First-principles data

We ran LDA on Sc₂GeS₄ (No. 166) and found that its average volume per atom is 21.0 Å³/atom.